DFT results

TASK predicts that PoPBr (space group P3m1) has a mean electron mass of 0.24 m_e.